| Formula | System | Method | Remark | Most stable defect charge state with the Fermi energy at the amorphous Si3N4 valence-band edge [e] | Equilibrium defect charge in the n-type limit, E_F = E_C of amorphous Si3N4 [e] |
|---|---|---|---|---|---|
| interstitial O near the interface of SiO2 on Si3N4 | 1.9 Å into the amorphous SiO2 from interface 1, bonded to 2 Si at charge +2, bonded to 2 Si at charge -2 | TASK | one site in one model; shallow levels aren't counted; includes a wider rearrangement of the stack; the defect moves or rebonds away from this site | 1 | -2 |